Computed values

NaLi2NiBe2Ga4As4 (R-3m)
functional: PBEsol
formation enthalpy: -0.38 eV per atom

lutetium borate (No. 15), (110) surface plane
functional: r2SCAN
surface formation energy: 0.99 J/m²

Lu3YC3 (No. 161), (11-20) surface plane
functional: r2SCAN
work function φ: 2.40 eV

Li2Zn3GeP4 (No. 121), bands: hse06, direction: fastest, kelvin: 300, field: 100, length: 50
functional: ensemble Monte Carlo (on r2SCAN's valleys corrected by HSE06)
MC-simulated electron mobility μn along the applied field: 620 cm2/V·s

Tl2MgS4 (No. 227)
functional: r2SCAN+rVV10
G: 17 GPa
Young modulus: 46 GPa

Sb2OSe2 (No. 12)
functional: HSE06+D3
formation enthalpy: -0.61 eV per atom

cupric oxide (No. 15), temperature: 300
functional: r2SCAN+U
remark: without scattering by spins
lattice thermal conductivity along the most conductive direction at 300 K (BTE, r2SCAN+U): 73.54 W/m-K
r2SCAN+U BTE mean phonon thermal conductivity at 300 K neglecting phonon-isotope scattering: 56.88 W/m-K
κph,a (300 K, r2SCAN+U BTE): 72.17 W/m-K
κ_lat,b (300 K, BTE, r²SCAN+U): 53.56 W/m-K
lattice thermal conductivity along the c axis at 300 K (BTE, r2SCAN+U): 40.74 W/m-K

Hf3Ti2SnB8 (No. 156)
functional: r2SCAN
ρph(300 K) along the best-conducting direction (r2SCAN): 8.65 μΩ cm
resistivity anisotropy ρ_max/ρ_min (r2SCAN): 2.19
phonon contribution to the resistivity at 77 K (Ziman formula, r2SCAN meta-GGA): 1.11 μΩ cm
temperature coefficient of the phonon-limited resistivity at 300 K in r2SCAN: 0.445 % per K
τ_Drude (300 K, r2SCAN): 33.7 fs
unscreened plasma frequency ωp from the r²SCAN functional: 3.71 eV

beryllium fluoride (No. 62), temperature: 300
functional: Boltzmann equation in PET-MAD, on a structure that the potential relaxed and DFT didn't
isotropic average of the lattice thermal conductivity κl at 300 K from MLP-based BTE calculations: 11.72 W/m-K
lattice thermal conductivity along the most conductive direction at 300 K from the Boltzmann transport equation with a machine-learned potential: 23.86 W/m-K
smallest principal value of the MLIP-based BTE lattice thermal conductivity tensor at 300 K: 0.71 W/m-K
lattice thermal conductivity anisotropy ratio κ_max/κ_min at 300 K (BTE, machine-learned potential): 33.49
directionally averaged lattice thermal conductivity κL of the isotopically pure crystal at 300 K from the phonon BTE with an ML potential: 11.72 W/m-K
MLIP-BTE average phonon linewidth normalized by frequency at 300 K: 2.40 %

MgAl2SiN4 (No. 31), temperature: 300
functional: r2SCAN
lattice contribution to the thermal conductivity at 300 K, maximized over direction (Boltzmann equation, r2SCAN functional): 107.77 W/m-K
isotopically pure average lattice thermal conductivity at 300 K (r2SCAN, BTE): 108.41 W/m-K
four-phonon (4ph) share of scattering among the phonons responsible for heat transport at 300 K from the Peierls–Boltzmann equation in r2SCAN: 2.0 %
r2SCAN BTE mean free path Λ50 at 50% thermal conductivity accumulation at 300 K: 264.5 nm
κ_lat along the a axis at 300 K from the phonon Boltzmann equation in r2SCAN: 102.70 W/m-K
b-axis lattice thermal conductivity at 300 K from the Boltzmann transport equation with r2SCAN: 100.85 W/m-K

Mg2HgIn2SnGe2P8 (P-4), bands: hse06, direction: fastest, kelvin: 300, field: 100, length: 50
functional: ensemble Monte Carlo (on r2SCAN's valleys corrected by HSE06)
MC-simulated electron mobility μn along the applied field: 2000 cm2/V·s

La3AlTe6 (No. 36), temperature: 900, bands: hse06, carriers: holes, doping: 19
functional: AMSET without the carriers' screening of phonons (r2SCAN's bands fitted to HSE06's, with spin-orbit coupling)
hole mobility at 900 K (AMSET): 2 cm2/V·s
hole drift mobility along the second-best axis at T = 900 K from AMSET: 2 cm2/V·s
POP share of the total hole scattering rate at 900 K (pure crystal): 95 %
inverse hole lifetime due to polar phonons in the impurity-free crystal at 900 K: 402.8 per ps
μh (p = 10¹⁹ cm⁻³, 900 K, AMSET): 2 cm2/V·s
AMSET electrical conductivity at 900 K for a hole concentration of 10¹⁹ cm⁻³: 4 S/cm

palladium(II) bromide (No. 148)
functional: r2SCAN
G: 4 GPa
Young modulus: 11 GPa

GaCrVO4Cl (No. 2)
functional: r2SCAN+U
calculated VBM–CBM gap: 1.59 eV

LiCu2TaS4 (P-42m), temperature: 300
functional: Boltzmann equation in the hybrid HSE06
average κL at 300 K (HSE06, BTE): 4.29 W/m-K
lattice contribution to the thermal conductivity at 300 K, minimized over direction (Boltzmann equation, HSE06 hybrid functional): 1.93 W/m-K
highest-to-lowest directional ratio of lattice thermal conductivity κl at 300 K obtained by solving the BTE with HSE06: 2.83
mean relative phonon linewidth at 300 K (BTE, HSE06): 4.08 %
ratio of coherences' conductivity κC to total lattice thermal conductivity at 300 K (Boltzmann equation, HSE06): 2.74 %

Y2Ge3 (No. 71)
functional: r2SCAN
volumetric mass density: 6.03 g/cm3
energy above the convex hull of competing phases: 25 meV per atom
cohesive energy Ec: 4.78 eV per atom
Fermi-level density of states: 0.32 per eV per atom